{"formula": "Ru(0001) with Au in a quarter of its top layer", "xc": "r2SCAN+rVV10", "remark": "the slab's magnetism may be an artefact; the added element's arrangement is assumed", "d-band center of surface-layer Au relative to the Fermi level [eV]": -4.36, "d-band center of surface-layer Ru relative to the Fermi level [eV]": -1.57}
{"formula": "gold (100) surface", "xc": "r2SCAN+rVV10", "d-band center of surface-layer Au relative to the Fermi level [eV]": -3.55}
{"formula": "Ir(111) with one in four surface atoms substituted by Au", "xc": "r2SCAN+rVV10", "remark": "the added element's arrangement is assumed", "d-band center of surface-layer Au relative to the Fermi level [eV]": -4.14, "d-band center of surface-layer Ir relative to the Fermi level [eV]": -2.20}